Computed values

monoclinic ZnGaInO4 (P2/m), complex formed by an indium monovacancy and a silicon dopant on a gallium site (VIn–SiGa), Ga and Zn ordered in rows, charge -1, spin 1/2, on the In site with 6 O at a mean 2.19 Å, about C1 symmetry, nucleus: In with 6 O at 2.09 to 2.26 Å, 2.24 Å from the atom with the most spin by PBEsol on HSE06 geometries → ¹¹⁵In nuclear quadrupole coupling constant 133 MHz, spin-up minus spin-down electron count in the atom's Voronoi cell -0.005 electrons
3C-SiC (F-43m), strontium dopant on a carbon site (SrC), charge state +4, free-carrier scattering neglected, defect concentration 1 × 10²⁰ cm⁻³, T = 300 K, RTA by r2SCAN + T-matrix and Boltzmann transport (remark: this method missed its lab check on dopants that give free carriers; the defect's scattering is probably a little low; rough, as an atom is too loosely held to be harmonic) → phonon frequency f_50 at 50% of the accumulated κph 4.2 THz, phonon MFP Λ at κ_cum/κL = 50% 370 nm
bare (0001) surface of α-Al2O3, N atom (in C2H6N; bonded to 2 C, and to Al of the surface) of the adsorbed product of the step SiMe3(NMe2) → SiMe3* + NMe2*, 0.73 nm⁻² coverage by r2SCAN ΔSCF on r2SCAN+rVV10 geometries (remark: its lab check passed, but had no case like this; the product may have lower forms) → N 1s binding energy (referenced to the vacuum level of the adsorbate-free surface, calibrated to one measured line) 401.35 eV
H-terminated Si(100)-(2×1), one H per surface dimer atom, reaction [C4H9O3P]H* + MoO2Cl2 → [C4H9O3P]MoO2Cl* + HCl at a full inhibitor layer of butylphosphonic acid (bound by BuPO3H2 + H* → PC4H10O3* + H2; 5.1 per nm²), 1.18 nm² surface unit cell by HSE06-D3(BJ)//r2SCAN+rVV10 (remark: not checked against measurements; from a constrained structure, not a true saddle; the products lie above the transition state) → ΔE‡ relative to the separated reactants 1.03 eV
CO2/cubic TaN(100) adsorption system (bare surface, distorted), adsorbed without dissociation, 0.65/nm² by r2SCAN+rVV10 (remark: the thin slab distorts; the surface is metastable, as it has a lower form; a bond of the surface opens) → shortest C-Ta bond length between adsorbate and surface 2.27 Å, shortest O-Ta bond length between adsorbate and surface 1.97 Å, shortest C-N bond length between adsorbate and surface 1.41 Å, largest adsorption-induced change in C-O bond length 0.213 Å
reaction of adsorbed cyclo[C(CCH)CHCH(O)CHCH] with adsorbed O to adsorbed cyclo[C(CC)CHCH(O)CHCH] and OH on Ru(10-11) by harmonic transition-state theory on r2SCAN+rVV10//rev-vdW-DF2 (remark: the same calculation in rev-vdW-DF2 missed its lab check on barriers) → log10 of the site-normalized forward rate constant in s⁻¹ at unit coverages, 200 °C -4.2, log10 of the site-normalized forward rate constant in s⁻¹ at unit coverages, 300 °C -1.2, log10 of the site-normalized forward rate constant in s⁻¹ at unit coverages, 400 °C 1.0, log10 of the reverse rate constant in s⁻¹ at 300 °C, per site at unit coverages 2.3
AlH(CH3)2/RhAl(110) with mixed Al/Rh termination by r2SCAN+rVV10//rev-vdW-DF2 (remark: the same calculation in rev-vdW-DF2 missed its lab check; a bond is so stretched that an adsorbate may be little more than its pieces) → energy of adsorption (negative = exothermic) -2.72 eV, formation energy E_f with respect to solid aluminum and gaseous CH4 and H2 -0.76 eV
zinc-blende GaAs (F-43m), potassium dopant on a gallium site (KGa) by HSE06 → nearest-neighbour distance dNN of K (neighbour: As), charge 0 2.85 Å, off-center distance of the K dopant, charge state 0 1.32 Å, nearest-neighbour distance dNN of K (neighbour: As), charge -1 2.78 Å, off-center distance of the K dopant, charge state -1 1.20 Å, nearest-neighbour distance dNN of K (neighbour: As), charge -2 2.81 Å, off-center distance of the K dopant, charge state -2 1.09 Å
MgO (Fm-3m), interstitial N by DD-RSH-CAM (remark: a lower state may be missing; the host's gap may be too wide; this method missed its lab check) → ε(+1/0) − Ev 3.79 eV, Ec − ε(+1/0) 4.73 eV, ε(0/−1) − Ev 5.32 eV, Ec − ε(0/−1) 3.20 eV
Ir(EtCp)(COD)/O2 thermal ALD process for Ir on Ir(111), doses: 10 Pa for 2 s then 100 Pa for 10 s, with 5 s purges, cod: 1,5-cyclooctadiene by a mean-field microkinetic model on r2SCAN+rVV10//rev-vdW-DF2 (worse than guessing on published processes) (remark: this model missed its lab check; the model has no sink for the precursor's carbon, so any that stays limits growth; no growth of Ir, with solid C favoured; that may be false, as this functional puts deposition too far uphill) → net Ir growth per cycle at 100 °C 0.00 atoms/nm², net Ir growth per cycle at 200 °C 0.00 atoms/nm², net Ir growth per cycle at 300 °C 0.00 atoms/nm²
a shorted capacitor of polar (Pca21) Hf0.5Zr0.5O2 (111) between Rh(111) electrodes, 6 cation planes thick, ordered alloy, fcc Rh strained to fit the film, abrupt single-domain model, polarization counted from cubic fluorite, polarized from bottom to top, with one O vacancy just under cation plane 3 from the bottom (by its place in the cubic fluorite), on a site that is fourfold in the bulk, one per 45 Å², neutral cell, planes counted from the interface that the polarization points away from by r2SCAN+rVV10 (remark: not checked against measurements) → defect-induced band-edge shift in cation plane 1 (referenced to EF) -0.14 eV, defect-induced band-edge shift in cation plane 2 (referenced to EF) -0.24 eV, defect-induced band-edge shift in cation plane 3 (referenced to EF) -0.23 eV, defect-induced band-edge shift in cation plane 4 (referenced to EF) -0.26 eV, defect-induced band-edge shift in cation plane 5 (referenced to EF) -0.14 eV, defect-induced band-edge shift in cation plane 6 (referenced to EF) -0.03 eV
cubic Cu (Fm-3m), free-standing (111) nanofilm (thickness 1.24 nm), 6-atomic-layer slab, ordered O adsorption on the top side at a coverage of 9 × 10¹⁴ atoms/cm² by PBEsol on rescaled r2SCAN geometries (remark: not checked against measurements) → E_ads per O atom (vs. ½ O2, negative = exothermic, ZPE excluded) -1.14 eV
Al replacing In, plus added H, near the interface of an amorphous HfO2 layer on amorphous In3GaZn2O8, 3.3 Å from interface 1 on the amorphous In3GaZn2O8 side by HISS (remark: one site in one model; not checked against measurements) → binding energy with respect to atomic H (positive = exothermic binding), q = +1 → +1 4.87 eV, energy required to remove the H atom to a free atom, with the Fermi level at midgap of amorphous In3GaZn2O8 3.83 eV, H binding energy with EF at the conduction band edge of a-In3GaZn2O8 (free-atom reference, positive = bound) 2.23 eV
anatase TiO2:Zr (5 Zr_Ti per 8 f.u.), SG P2, 1 SQS cell, unstressed, ideal-anatase axes a ≤ b, 1 domain, 0 K, const. strain by PBEsol (remark: the same calculation in r2SCAN+rVV10 missed its lab check) → mean static relative permittivity 25.3, εa(0) 28.5, static dielectric tensor component εbb 28.5, total (ionic + electronic) dielectric constant in the c direction 19.0
the aqueous oxidation of the Ge-Si bond of Ge(OH)2F-SiH3 (a cluster model of SiGe) by HO2⁻, 3 further explicit waters, etchant at 1 mol/L, multistep oxidation by PBE0-D3(BJ)/SMD//B3LYP-D4 (remark: this method missed its lab check) → Gibbs energy of the fourth transition state relative to the separated reactants (Si-O forms and 2 H transfers, 25 °C) -12.8 kJ/mol, Gibbs energy of the fourth intermediate relative to the separated reactants (with the bond broken and nothing in its place, 25 °C) -36.0 kJ/mol, Gibbs energy of the fifth transition state relative to the separated reactants (Si-O breaks and H transfer, 25 °C) -33.4 kJ/mol, Gibbs energy of the fifth intermediate relative to the separated reactants (with the bond broken and nothing in its place, 25 °C) -80.1 kJ/mol, Gibbs energy of the sixth transition state relative to the separated reactants (Ge-O forms, O-O breaks and H transfer, 25 °C) -14.3 kJ/mol, Gibbs free energy of the product complex relative to the separated reactants at 25 °C -464.8 kJ/mol
Σ57 (445)[1-10] symmetric tilt grain boundary in CsCl-type IrAl by r2SCAN (remark: not checked against measurements) → work of separation into two free surfaces 3.36 J/m²
a-Si3N4 slab terminated by NH2 (4.3 nm⁻²) and NH (4.3 nm⁻²), reaction RuCpEt(CO)2 → Ru(C5H5)Et(CO)* + CO (RuCpEt(CO)2 = dicarbonyl(cyclopentadienyl)(ethyl)ruthenium) at a full inhibitor layer of acetic acid (bound by AcOH + NH2* → C2H3O2* + NH3; 4.3 per nm²), less one molecule per cell,, 1.16 nm² surface unit cell by optB88-vdW//r2SCAN+rVV10 (remark: not checked against measurements; its edge-sharing tetrahedra may be unusually reactive; one patch of a glass that a learned potential made; the slab has a lower form) → energy change of reaction from isolated reactants to adsorbed products 0.80 eV
Si3N4/Al0.25Ga0.75N (polar faces), N atom (bonded to 3 Si at 1.73 to 1.79 Å; 5.7 Å into the amorphous Si3N4 from the interface at the metal face (0001) of Al0.25Ga0.75N) in a stack by HSE06 ΔSCF (remark: atoms' shifts narrowly missed their lab check; one small model of the interface; includes this model's interface dipole) → core-level shift (CLS) of N 1s from its mean binding energy at interior sites of the Al0.25Ga0.75N 0.37 eV
host O atom near the interface of a-SiO2 on a-InGaZnO4, 1.5 Å into the amorphous SiO2 from interface 2, total charge +1, reaction: among the atoms of O-H, a step that breaks Ga-O, Zn-O, Zn-O and O-H and forms Ga-O and O-H by HISS (remark: one path at one site in one model; a more direct path may be much lower; an end point may not be fully relaxed; more than one step, with one saddle converged; not checked against measurements) → energy of the transition state relative to the final state 1.09 eV
H-covered Si0.5Ge0.5(001)-(2×1) under −2.0% epitaxial strain, commensurate with Si, reaction H* + H* → H2(g) (recombinative desorption) at the two atoms of one dimer (Si-H and Si-H), surface cell area 2.36 nm² by r2SCAN+rVV10 (remark: not checked against measurements; one random arrangement of the alloy) → reaction energy to the separated products 2.17 eV, ΔE(ads. products), pre-desorption reaction energy 2.12 eV, E_des (product) 0.05 eV
SiF3(a) → SiF2(a) + F(a) on the Si-terminated (10-12) face of TaSi2 by harmonic transition-state theory on r2SCAN+rVV10//rev-vdW-DF2 (remark: the same calculation in rev-vdW-DF2 missed its lab check on barriers; a lower minimum than the products' lies just after the saddle) → log10 of the reverse rate constant in s⁻¹ at 300 °C, per site at unit coverages 13.1
hexagonal Ti5Si3 (P63/mcm), nitrogen dopant on a silicon site (NSi) by r2SCAN (remark: not checked against measurements) → formation energy relative to the most stable N site in the extreme Ti-rich limit, where a native defect has zero formation energy 2.17 eV, formation energy relative to the most stable N site in the extreme Si-rich limit, where a native defect has zero formation energy 4.79 eV, formation energy relative to the most stable N site, at the midpoint of the chemical potential range 3.48 eV
CHCC on Si-terminated CoSi2(111) with 8.1 O atoms per nm² preadsorbed, 1.12 nm² surface supercell by rev-vdW-DF2 (remark: this method missed its lab check on clean surfaces; the surface itself rearranges; the layer rearranges into a lower form than its reference; an adsorbed state may be short-lived; the layer has a lower arrangement that the search missed; the search may have missed a lower arrangement of the layer; may include a further rebuilding of the surface) → ΔE_form (ref. CH4(g) and H2(g)) 3.78 eV, change in adsorption energy relative to the clean surface (positive = weaker binding) -1.28 eV
wurtzite GaN with substitutional Mg (8.33% of cations) and substitutional O (8.33% of anions), 0 GPa, Ga44Mg4N44O4 quasirandom supercell, single configuration by PBEsol (remark: not checked against measurements) → thickness-extensional coupling factor squared, k_t² 2.0 %